Calculated properties

Within hybrid DFT (HSE06), a two-dimensional crystal of CoC4N2H4Cl2 is found to have an electron affinity (EA) of 3.6 eV.
The (100) face of Fr2MgF4 (space group I4/mmm) (10.5 Å film) was studied in HISS, where its electron affinity (EA) equals 1.2 eV.